Calculated properties

| Formula | Space group | System | Theory | Volume change [%] |
|---|---|---|---|---|
| TiP2O6F2 | P-3 | at 1.5 GPa | HSE06+D3 | -5.330 |